Computed values

MgCuZn$_{2}$Se$_{4}$ (No. 121)
functional: AM05
density of states within about 0.4 eV of the Fermi level: 0.560 states/eV per atom

CrFe$_{2}$ScN (No. 123), same cell size and shape as MoFe$_{2}$ScN
functional: r²SCAN
density of states within about 0.4 eV of the Fermi level: 0.621 states/eV per atom
spin polarisation near the Fermi level: -11.12 %
highest zone-centre vibration of the computed cell: 518.3 cm⁻¹
largest spin moment on one atom: 2.492 μB